Simulation summary

| Compound | Space group | Theory | Density [g/cm^3] | Cohesive energy per atom [eV atom⁻¹] | measured |
|---|---|---|---|---|---|
| iridium triarsenide (IrAs3) | Im-3 | r²SCAN | 8.97 | 4.43 | density 9.12 g/cm³ (skutterudite) |